DFT results

| crystal | space group | method | static εr |
|---|---|---|---|
| trigonal Sr₃Ga₃Ge₂TaO₁₄ | P321 | DFT (PBEsol) | 16.0 |